Relaxed structures from a DFT study of S on Zn's site in ZnS (F-43m)

They can include metastable forms, forms that only their symmetry keeps from distorting, and reference structures, such as a clean host or a free molecule. Many lattices were held, and may come from another functional. Learned potentials proposed many of the starting structures, and made any amorphous part.

A supercell with the defect (33 S and 31 Zn atoms, charge +1, net moment 1 μB), relaxed in r2SCAN:
64
Lattice="0 10.7803 0 -10.7803 0 0 0 0 10.7803" pbc="T T T"
Zn -0.007 5.389 0.014
Zn -5.39 10.775 0.015
Zn 0 10.775 0.006
S -5.302 5.364 0.426
S -9.405 1.377 1.345
S -4.026 1.351 1.333
S -1.357 4.028 1.333
S -9.434 6.758 1.33
S -6.757 9.431 1.333
S -1.373 9.408 1.345
S -6.645 4.135 1.498
S -4.083 6.707 1.574
Zn -2.691 0.004 2.692
Zn -0.005 2.695 2.691
Zn -10.777 8.092 2.693
Zn -8.089 10.778 2.693
Zn -5.275 2.616 2.795
Zn -2.6 5.282 2.813
Zn -8.167 5.518 2.792
Zn -5.515 8.185 2.811
S -6.741 1.348 4.032
S -1.334 1.341 4.03
S -9.427 4.04 4.026
S -1.332 6.75 4.044
S -9.439 9.446 4.032
S -4.031 9.442 4.039
S -4.018 4.023 4.117
S -6.759 6.762 4.119
Zn -5.388 0 5.383
Zn -0.001 -0.001 5.397
Zn -8.089 2.692 5.39
Zn -2.653 2.652 5.436
Zn -10.772 5.391 5.384
Zn -5.391 5.387 5.437
Zn -8.13 8.128 5.439
Zn -2.694 8.086 5.396
S -4.026 1.3 6.723
S -9.428 1.351 6.731
S -6.749 4.029 6.731
S -1.304 4.036 6.722
S -9.47 6.749 6.73
S -4.032 6.749 6.733
S -1.348 9.428 6.733
S -6.743 9.471 6.726
Zn -5.39 2.657 8.03
Zn -8.103 5.396 8.042
Zn -2.682 5.378 8.042
Zn -8.096 0.003 8.087
Zn -10.774 2.685 8.088
Zn -5.404 8.093 8.052
Zn -0.02 8.087 8.097
Zn -2.689 10.755 8.096
S -3.932 3.905 9.27
S -6.848 6.832 9.299
S -6.717 1.347 9.432
S -1.32 1.319 9.425
S -9.431 4.066 9.431
S -1.366 6.716 9.441
S -4.064 9.417 9.442
S -9.455 9.452 9.426
Zn -8.131 2.65 10.675
Zn -2.679 2.67 10.733
Zn -8.099 8.093 10.734
Zn -2.69 8.091 10.729

A supercell with the defect (33 S and 31 Zn atoms, charge +1, net moment 1 μB), relaxed in HSE06:
64
Lattice="0 10.7803 0 -10.7803 0 0 0 0 10.7803" pbc="T T T"
Zn -0.006 5.387 0.019
Zn -5.39 10.772 0.019
Zn 0.001 10.778 0.011
S -5.342 5.431 0.401
S -4.021 1.345 1.332
S -9.396 1.382 1.339
S -1.353 4.02 1.334
S -9.434 6.757 1.333
S -6.758 9.427 1.334
S -1.373 9.404 1.344
S -6.608 4.171 1.484
S -4.109 6.671 1.567
Zn -2.685 0.002 2.693
Zn 0 2.689 2.689
Zn -10.776 8.092 2.694
Zn -8.089 10.779 2.69
Zn -5.258 2.619 2.79
Zn -2.596 5.26 2.817
Zn -8.159 5.52 2.79
Zn -5.52 8.183 2.817
S -1.331 1.339 4.031
S -6.738 1.356 4.02
S -9.421 4.039 4.019
S -1.34 6.748 4.037
S -9.438 9.446 4.032
S -4.029 9.436 4.036
S -4.018 4.019 4.127
S -6.759 6.76 4.127
Zn -5.389 0.003 5.374
Zn -2.65 2.648 5.442
Zn -8.085 2.692 5.387
Zn -10.772 5.389 5.374
Zn -5.391 5.386 5.444
Zn -8.13 8.127 5.443
Zn -2.697 8.08 5.401
Zn -0.001 10.776 5.401
S -4.029 1.298 6.724
S -9.425 1.351 6.729
S -6.751 4.027 6.735
S -1.3 4.035 6.722
S -9.477 6.748 6.726
S -4.032 6.745 6.741
S -1.351 9.426 6.734
S -6.742 9.475 6.723
Zn -5.382 2.663 8.036
Zn -8.113 5.394 8.038
Zn -2.682 5.366 8.049
Zn -8.095 0.007 8.088
Zn -10.77 2.682 8.088
Zn -5.409 8.095 8.051
Zn -0.023 8.085 8.099
Zn -2.692 10.754 8.098
S -3.94 3.912 9.294
S -6.861 6.835 9.3
S -6.712 1.346 9.433
S -1.319 1.316 9.424
S -9.431 4.066 9.434
S -1.365 6.71 9.444
S -4.067 9.413 9.444
S -9.461 9.457 9.424
Zn -8.116 2.661 10.673
Zn -2.677 2.666 10.732
Zn -8.111 8.101 10.734
Zn -2.685 8.093 10.723

A supercell with the defect (33 S and 31 Zn atoms, charge +1, net moment 1 μB), relaxed in PBEsol:
64
Lattice="0 10.7803 0 -10.7803 0 0 0 0 10.7803" pbc="T T T"
Zn -2.655 2.639 0.011
Zn -0.017 5.389 0.011
Zn -10.77 10.777 0.006
Zn -5.393 10.766 0.012
S -5.173 5.118 0.305
S -4.033 1.334 1.348
S -1.368 4.05 1.347
S -9.442 6.755 1.332
S -6.758 9.446 1.348
S -9.418 1.376 1.35
S -6.695 4.029 1.385
S -1.344 9.434 1.354
S -4.003 6.831 1.514
Zn -8.095 0.005 2.702
Zn -0.013 2.708 2.691
Zn -10.779 8.095 2.707
Zn -2.681 10.779 2.709
Zn -5.311 2.625 2.775
Zn -2.649 5.376 2.767
Zn -8.145 5.498 2.753
Zn -5.458 8.169 2.769
S -1.337 1.357 4.04
S -9.42 4.048 4.023
S -9.436 9.447 4.043
S -6.743 1.347 4.051
S -4.033 4.048 4.07
S -6.741 6.755 4.077
S -1.323 6.752 4.066
S -4.028 9.449 4.061
Zn -0.007 0.002 5.398
Zn -8.095 2.696 5.392
Zn -2.679 2.686 5.404
Zn -10.769 5.394 5.401
Zn -5.393 5.387 5.415
Zn -8.111 8.106 5.414
Zn -2.692 8.085 5.408
Zn -5.386 10.779 5.399
S -4.027 1.334 6.729
S -9.435 1.355 6.733
S -6.757 4.049 6.732
S -1.339 4.044 6.741
S -9.448 6.75 6.742
S -4.049 6.745 6.742
S -6.742 9.448 6.732
S -1.349 9.437 6.742
Zn -5.449 2.634 8.011
Zn -10.778 2.691 8.085
Zn -8.092 5.412 8.08
Zn -2.693 5.407 8.066
Zn -5.404 8.094 8.084
Zn -0.02 8.085 8.095
Zn -8.11 10.768 8.075
Zn -2.692 10.769 8.096
S -3.993 3.891 9.335
S -6.738 1.326 9.425
S -1.323 1.331 9.428
S -9.441 4.067 9.425
S -1.37 6.732 9.446
S -6.8 6.803 9.374
S -9.447 9.438 9.429
S -4.051 9.435 9.436
Zn -8.143 2.648 10.681
Zn -8.092 8.097 10.763
Zn -2.695 8.109 10.768

A supercell with the defect (33 S and 31 Zn atoms, charge +1, net moment 1 μB), relaxed in RPBE:
64
Lattice="0 10.7803 0 -10.7803 0 0 0 0 10.7803" pbc="T T T"
Zn -2.655 2.638 0.009
Zn -0.018 5.389 0.011
Zn -10.763 10.776 0.01
Zn -5.392 10.767 0.012
S -5.162 5.105 0.297
S -4.035 1.335 1.346
S -1.375 4.054 1.344
S -9.442 6.753 1.33
S -6.761 9.449 1.346
S -9.419 1.381 1.351
S -6.702 4.027 1.372
S -1.342 9.436 1.353
S -4.009 6.842 1.505
Zn -8.098 0.008 2.702
Zn -2.68 0 2.708
Zn -0.018 2.712 2.687
Zn -8.139 5.494 2.744
Zn -10.777 8.096 2.705
Zn -5.316 2.626 2.773
Zn -2.653 5.389 2.761
Zn -5.462 8.175 2.77
S -1.337 1.36 4.04
S -9.42 4.049 4.018
S -9.435 9.446 4.045
S -6.744 1.346 4.052
S -4.035 4.052 4.064
S -6.741 6.753 4.074
S -1.319 6.752 4.068
S -4.026 9.451 4.062
Zn -0.008 0.002 5.398
Zn -8.099 2.697 5.389
Zn -2.68 2.692 5.4
Zn -10.764 5.39 5.404
Zn -5.392 5.388 5.411
Zn -8.111 8.103 5.415
Zn -2.691 8.085 5.407
Zn -5.387 10.777 5.403
S -4.026 1.337 6.729
S -9.435 1.355 6.733
S -1.342 4.047 6.744
S -6.761 4.052 6.728
S -9.443 6.747 6.75
S -4.05 6.745 6.741
S -6.741 9.442 6.737
S -1.348 9.437 6.743
Zn -5.463 2.629 8.004
Zn -10.778 2.694 8.084
Zn -8.083 5.413 8.089
Zn -2.699 5.409 8.069
Zn -5.4 8.089 8.09
Zn -0.022 8.082 8.098
Zn -8.112 10.764 8.076
Zn -2.691 10.772 8.096
S -4.012 3.896 9.338
S -6.741 1.324 9.426
S -1.319 1.331 9.428
S -9.442 4.069 9.426
S -1.374 6.731 9.448
S -6.768 6.776 9.401
S -9.443 9.429 9.433
S -4.05 9.437 9.435
Zn -8.14 2.654 10.684
Zn -8.082 8.088 10.765
Zn -2.698 8.11 10.771
